- α-quartz SiO2 [P3221], Mg on Si's site next to N on O's site, charge 0, spin 1/2, about C1 symmetry, nucleus: N with 1 O at 1.34 Å, 1 Si at 1.79 Å and 1 Mg at 2.10 Å, part of the defect and with the most spin: PBEsol on HSE06 geometries ¹⁴N isotropic hyperfine coupling constant 19.4 MHz, nitrogen-14 anisotropic hyperfine parameter (A∥ − a)/2 33.9 MHz, ¹⁴N NQCC -5.88 MHz, spin-up minus spin-down electron count in the atom's Voronoi cell 0.651 electrons